DFT results

Hg2BeSnS4 (I-42m, no. 121)
functional: r2SCAN
high-frequency relative permittivity: 8.39
lowest optical phonon frequency: 23 cm⁻¹
maximum zone-center phonon frequency with LO-TO splitting: 512 cm⁻¹
maximum principal refractive index n_max: 3.00
mean Born effective charge Z* of tin: 3.04 e

TbScTa2O8 (P2, no. 3)
functional: r2SCAN
high-frequency relative permittivity: 4.49
wavenumber of the lowest optical phonon at the Γ point: 77 cm⁻¹
maximum zone-center phonon frequency with LO-TO splitting: 826 cm⁻¹
average polar-mode frequency ⟨ω⟩: 135 cm⁻¹

rubidium hexaiodopalladate (I4/mmm, no. 139)
functional: r2SCAN
high-frequency relative permittivity: 10.24

YAgS2 (R-3m)
functional: r2SCAN
high-frequency relative permittivity: 6.88

Rb2LiGaF6 (Fm-3m, no. 225)
functional: r2SCAN
high-frequency relative permittivity: 2.19
wavenumber of the lowest optical phonon at the Γ point: 111 cm⁻¹
maximum zone-center phonon frequency with LO-TO splitting: 508 cm⁻¹

Ca2AlVO6 (R-3, no. 148)
functional: r2SCAN
high-frequency relative permittivity: 5.66
wavenumber of the lowest optical phonon at the Γ point: 16 cm⁻¹
maximum zone-center phonon frequency with LO-TO splitting: 842 cm⁻¹
average polar-mode frequency ⟨ω⟩: 179 cm⁻¹

NaGe2N3 (Cmc21, no. 36)
functional: r2SCAN
high-frequency relative permittivity: 4.67
wavenumber of the lowest optical phonon at the Γ point: 156 cm⁻¹
maximum zone-center phonon frequency with LO-TO splitting: 995 cm⁻¹

CsSb2ClF6 (Imm2, no. 44)
functional: r2SCAN
high-frequency relative permittivity: 2.95

potassium hexahydridosilicate (P63mc, no. 186)
functional: r2SCAN
high-frequency relative permittivity: 2.95
wavenumber of the lowest optical phonon at the Γ point: 74 cm⁻¹
maximum zone-center phonon frequency with LO-TO splitting: 1819 cm⁻¹

CsCu3S2 (P-3m1, no. 164)
functional: r2SCAN
high-frequency relative permittivity: 5.01

Na3Al(PO4)2 (P-4c2, no. 116)
functional: r2SCAN
high-frequency relative permittivity: 2.16

ordered Hf0.5Zr0.5O2 (P21, no. 4)
functional: r2SCAN
high-frequency relative permittivity: 4.87
wavenumber of the lowest optical phonon at the Γ point: 123 cm⁻¹
maximum zone-center phonon frequency with LO-TO splitting: 790 cm⁻¹
average polar-mode frequency ⟨ω⟩: 230 cm⁻¹
phonon contribution to the static relative permittivity: 18.8